When a defect pair of a Si-on-Zr substitution and a Ca-on-Zr substitution (SiZr–CaZr) in monoclinic ZrO2 (charge -1, spin 1/2, about C1 symmetry, nucleus: Zr with 7 O at 2.07 to 2.28 Å, 2.18 Å from the atom with the most spin) is calculated with PBEsol on HSE06 geometries (remark: this charge is never the stable one; the isotropic part is numerically unsure by about 3 MHz; the isotropic part lacks core polarization), the isotropic ⁹¹Zr hyperfine coupling a is 4.91 MHz.